First-principles data

1. W(110), with half a layer of O in threefold hollows (2×1), surface W atom (bonded to 2 O and 10 W, and to In of the adsorbate; 1.2 Å below the adsorbate-free surface's top heavy atom) beside the adsorbed product of the step InMe3 → InMe2* + Me*, coverage 0.88 per nm²: r2SCAN+rVV10 (remark: the product may have lower forms) distance from W to its nearest bonded O neighbour 2.05 Å, longest W–O bond 2.09 Å, shortest W–W bond 2.64 Å, max. W-W bond distance 3.20 Å, tungsten–indium bond distance to the adsorbate 3.15 Å